Compound; Symmetry; Case; Theory; Remark; Result
Ta2N; P-31m, no. 162; vacancy-mediated osmium diffusion, on the Ta sublattice, in a pair with one Ta vacancy; PBEsol on r2SCAN geometries; "not checked against measurements; activation energies built on it missed their lab check"; "in-plane migration barrier, (001) plane 3.53 eV; upper limit on the migration energy for diffusion in all three dimensions 3.87 eV; highest saddle-point energy for solute jumps, relative to the most stable solute–vacancy pair 3.53 eV"
hydroxylated α-Al2O3(0001) surface with 15.3 bridging OH groups per nm²; -; "band of the Hf-O stretch of O bonded to two Al and Hf (mixed with the Al-O stretch of O bonded to two Al and Hf; one mode per cell) at the reacting site after the step O-HfCl3* + H2O → O-HfCl2(OH)* + HCl (earlier: HfCl4 binds at O-H and loses Cl as HCl), supercell cross-section 1.4 nm²"; PBEsol; the product may have lower forms; d_avg of the bonds involved in the stretching mode 1.978 Å
the reaction Ni(CH2CHCH2)2* → Ni(CH2CHCH2)(CH2CHCH)* + H* on Ni-terminated δ-Ni2Si(100) (axes b < a < c) precovered with 2.9 N(CH3)2 per nm²; -; 1.05 nm² cell; optB88-vdW//rev-vdW-DF2; "the same calculation in rev-vdW-DF2 missed its lab check on clean surfaces' barriers; the layer rearranges into a higher form than its reference, and a lower one may exist"; transition-state energy relative to the gas-phase reactant -0.47 eV
exchange reaction Hf(CH3)3Cl(g) + Al(CH3)3(g) → Hf(CH3)4(g) + Al(CH3)2Cl(g); -; -; CCSD(T)//ωB97X-D3(BJ); not checked against measurements; ΔH_r(T = 298 K) 43.3 kJ/mol
interstitial H near the interface of nitrided SiO2 on Si(110); -; 9.4 Å into the Si from interface 1, bonded to 2 Si at charge +1, bonded to 1 Si at charge -1; HISS; "one site in one model; its depth differs with its charge; the same calculation in HSE06 missed its lab check"; effective correlation energy U_eff at charge state 0 -0.19 eV
clean Ag(100) surface after uptake of 24.1 F atoms/nm²; -; 1.33 nm^2 surface supercell; RPBE//r2SCAN+rVV10; "a rebuilt layer, which a real surface needn't reach; r2SCAN+rVV10 missed its lab check on level shifts"; "electron work function 5.07 eV; work function shift with respect to the unmodified surface 1.02 eV"
a shorted capacitor of polar (Pca21) Hf0.5Zr0.5O2 (001) between Ti-ended TiN(111) electrodes; -; 8 cation planes thick, ordered alloy, rock-salt TiN strained to fit the film, abrupt single-domain model, polarization counted from cubic fluorite, with 1/2 O removed and 1/2 N added for each outermost cation at its top interface, at the top electrode; PBEsol with a finer k-mesh on r2SCAN+rVV10 geometries; "the same calculation in r2SCAN+rVV10 missed its lab check; includes any change in the interface's bonding"; n-type Schottky barrier for P away from the electrode relative to P toward it 0.54 eV
bare Ge(100), with buckled dimers (p(2×2)); -; one impact of a neutral 50 eV Ar atom, incident along the normal, aimed at a point 0.1 Å from the middle of the widest gap between the top atoms, on a line that passes 1.88 Å from Ge 1.6 Å below the top and 0.26 Å from Ge 3.0 Å below the top, slab at 0 K, at the moment of the greatest force on the projectile; PBEsol on r2SCAN geometries; "not checked against measurements; one trajectory, not a mean"; potential energy relative to the slab at rest and the projectile at infinity 31.71 eV